Computed values

We ran r2SCAN+rVV10 on Te(10-10) [P3_121] grown on RuSb2(010) [Pnnm] and found that its work of separation W_sep is 0.82 J/m2, its shortest interfacial contact distance is 2.60 Å and its interface dipole potential is -0.35 eV.

When CuAu3(111) [Pm-3m] grown on SiC2N4(111) [Pn-3m] is calculated with r2SCAN+rVV10, the shortest interfacial contact distance is 1.87 Å and the interface dipole potential is -0.11 eV.

When an Y(0001)/V-terminated VB2(0001) stack is calculated with r2SCAN+rVV10 (remark: this method failed its lab check), the work of separation W_sep is 3.35 J/m2, the metal–substrate work of adhesion Wa (not exceeding 2σ_metal) is 2.42 J/m2 and the contact angle is 0 degrees.

When W in place of Ti at the interface of C54-TiSi2(311) on Si(111) (1.3×10¹⁴ per cm²) is calculated with HSE06 (remark: a nearly equal site gives another shift; the contact is strongly strained; an idealized interface; the same calculation in r2SCAN failed its lab check), the relative energy of a dopant substituting for Ti in the 2nd atomic layer of C54 TiSi2 (main interface site = 0) is 0.00 eV and the energy required to move the impurity from the main interface site to a substitutional Ti site in bulk C54-TiSi2 is -0.16 eV.